Computed values

PBE+D3(BJ) gives trigonal Mo2WTiS8 (P3m1, No. 156) a D(E) averaged from about 0.4 eV below to about 0.4 eV above EF of 0.131 states/eV per atom.

DFT-LDA predicts that hexagonal Mo3TaS8 (P-6m2, No. 187) (ε_biax = +3% in the (0001) plane, all other strains zero) has a D(E) averaged from about 0.4 eV below to about 0.4 eV above EF of 0.182 states/eV per atom.

optB88-vdW gives orthorhombic ordered W0.5Mo0.5PI (Pmc21, No. 26) a D(E) averaged from about 0.4 eV below to about 0.4 eV above EF of 0.583 states/eV per atom.

optB88-vdW gives hexagonal Co6HfGe3Si3 (P-6m2, No. 187) a D(E) averaged from about 0.4 eV below to about 0.4 eV above EF of 0.646 states/eV per atom.

PBE+D3 predicts that monoclinic GaTlMg10 (C2, No. 5) (-3% biaxial strain parallel to (001)) has a D(E) averaged from about 0.4 eV below to about 0.4 eV above EF of 0.391 states/eV per atom.

r²SCAN+SOC gives Ta3NbS7Se (P3m1) (+3% biaxial strain in the (0001) plane, other dimensions held) (remark: doubtful) a D(E) averaged from about 0.4 eV below to about 0.4 eV above EF of 0.640 states/eV per atom.

GGA-PBE predicts that rhombohedral Mn4CaO8 (R-3m, No. 166) has a D(E) averaged from about 0.4 eV below to about 0.4 eV above EF of 0.410 states/eV per atom, a near-EF spin polarization of -95.38 % and a maximum site-projected spin moment of 2.156 Bohr magnetons.

DFT-LDA predicts that cubic Nb2RbO6 (Fd-3m, No. 227) has a D(E) averaged from about 0.4 eV below to about 0.4 eV above EF of 0.545 states/eV per atom.

GGA-PBE predicts that orthorhombic molybdenum hemicarbide (Mo2C) (Pbcn, No. 60) has a D(E) averaged from about 0.4 eV below to about 0.4 eV above EF of 0.589 states/eV per atom.

WC gives trigonal InSn2Cu7Ag2 (P3m1, No. 156) a D(E) averaged from about 0.4 eV below to about 0.4 eV above EF of 0.232 states/eV per atom.

PBE+D3(BJ) predicts that monoclinic SnW3S6Se2 (Pm, No. 6) (+2% biaxial strain parallel to (001)) has a D(E) averaged from about 0.4 eV below to about 0.4 eV above EF of 0.183 states/eV per atom, a strain energy per atom of 9.896 meV per atom and a half-trace of the in-plane stress tensor (compression negative) of 4.074 GPa.

r²SCAN gives HfFe3 (R-3m) a D(E) averaged from about 0.4 eV below to about 0.4 eV above EF of 0.887 states/eV per atom, a near-EF spin polarization of -49.09 % and a maximum site-projected spin moment of 2.527 Bohr magnetons.

DFT-LDA gives trigonal ordered SnS0.75Se1.25 (P3m1, No. 156) (remark: doubtful) a D(E) averaged from about 0.4 eV below to about 0.4 eV above EF of 0.409 states/eV per atom.

revTPSS predicts that Bi4GaAlSb6 (Pm) has a D(E) averaged from about 0.4 eV below to about 0.4 eV above EF of 0.310 states/eV per atom.

PBE+D3(BJ) gives tetragonal Ca5Ge3H (I4/mcm, No. 140) (remark: doubtful) a D(E) averaged from about 0.4 eV below to about 0.4 eV above EF of 0.424 states/eV per atom.

r²SCAN predicts that hexagonal NiMg2 (ε_biax = +1% in the (11-20) plane, all other strains zero) has a D(E) averaged from about 0.4 eV below to about 0.4 eV above EF of 0.483 states/eV per atom.

GGA-PBE gives NiCu (Amm2) (remark: doubtful) a D(E) averaged from about 0.4 eV below to about 0.4 eV above EF of 0.930 states/eV per atom.

r²SCAN predicts that RhBi2 (P21/c) has a D(E) averaged from about 0.4 eV below to about 0.4 eV above EF of 0.314 states/eV per atom.

r²SCAN+rVV10 gives orthorhombic ReMo3S8 (Imm2, No. 44) a D(E) averaged from about 0.4 eV below to about 0.4 eV above EF of 0.230 states/eV per atom.

GGA-PBE predicts that monoclinic ordered Ge0.75Si1.25C (Pm, No. 6) has a D(E) averaged from about 0.4 eV below to about 0.4 eV above EF of 0.180 states/eV per atom.

GGA-PBE gives Mo3P (I-42m) a D(E) averaged from about 0.4 eV below to about 0.4 eV above EF of 0.702 states/eV per atom.

r²SCAN predicts that monoclinic NbV2TiO8 (Pm, No. 6) has a D(E) averaged from about 0.4 eV below to about 0.4 eV above EF of 0.238 states/eV per atom, a near-EF spin polarization of 75.38 % and a maximum site-projected spin moment of 1.431 Bohr magnetons.

vdW-DF-cx predicts that tetragonal Zr4CuLiSb6 (I-42m, No. 121) has a D(E) averaged from about 0.4 eV below to about 0.4 eV above EF of 0.552 states/eV per atom.

r²SCAN+SOC gives NbWCN (Pmm2) a D(E) averaged from about 0.4 eV below to about 0.4 eV above EF of 0.108 states/eV per atom.

GGA-PBE gives TiRuPt2Si8 (Cmmm) (at 12 GPa) a D(E) averaged from about 0.4 eV below to about 0.4 eV above EF of 0.333 states/eV per atom.

GGA-PBEsol predicts that trigonal ordered In1.5Ga1.5N2As (P3m1, No. 156) (uniaxial strain ε = +2.25% along [0001]) has a D(E) averaged from about 0.4 eV below to about 0.4 eV above EF of 0.195 states/eV per atom, a strain energy per atom of 4.172 meV per atom and a uniaxial stress (+ tensile, − compressive) of 3.576 GPa.

GGA-PBEsol predicts that hexagonal silicon(IV) selenide (SiSe2) (P63/mmc, No. 194) (remark: doubtful) has a D(E) averaged from about 0.4 eV below to about 0.4 eV above EF of 0.802 states/eV per atom.

rev-vdW-DF2 predicts that tetragonal Sn2BaO3 (P4/nmm, No. 129) has a D(E) averaged from about 0.4 eV below to about 0.4 eV above EF of 0.198 states/eV per atom.

GGA-PBE gives tetragonal NbVO4 (I41md, No. 109) (NSP calculation) a D(E) averaged from about 0.4 eV below to about 0.4 eV above EF of 0.655 states/eV per atom.

WC predicts that Ga2NAs (F-43m) has a D(E) averaged from about 0.4 eV below to about 0.4 eV above EF of 0.218 states/eV per atom.

GGA-PBE gives hexagonal Ta5N6 (P63/mcm, No. 193) (+2% biaxial strain parallel to (0001)) (remark: doubtful) a D(E) averaged from about 0.4 eV below to about 0.4 eV above EF of 0.287 states/eV per atom.

r²SCAN predicts that monoclinic ordered Ta1.6Nb0.4C (C2/m, No. 12) (uniaxial strain ε = +4.5% along [100]) has a D(E) averaged from about 0.4 eV below to about 0.4 eV above EF of 0.322 states/eV per atom.